Within r2SCAN+rVV10, the added Co atom (originally bonded to 4 Cl) carrying 2 H (the surface has 2 Cl fewer) on CoCl₂(10-14) with a single extra CoCl₂ formula unit (lateral cell area of 1.49 nm²) (remark: a state may be metastable; another spin state is close in energy) is found to have a Bader charge of the Co atom of 0.82 e, a total Bader charge on the ligands of -0.36 e, a displacement of the Co atom toward the vacuum of -2.66 Å, a minimum Co-surface bond length of 2.19 Å and a number of surface bonds retained by the Co atom of 4.